## a Si vacancy near the interface of SiO2 on the polar faces of 4H-SiC, 0.7 Å into the 4H-SiC from interface 1, the Si face, (0001), of 4H-SiC against SiO2
TASK results
remark: one site in one model; a metastable level in HSE06; includes a wider rearrangement of the stack; its rebonding leaves an atom further out short of a bond; a broken-symmetry spin state; the same calculation in HSE06 missed its lab check
transition level above valence band of 4H-SiC (-1/-2): 1.66 eV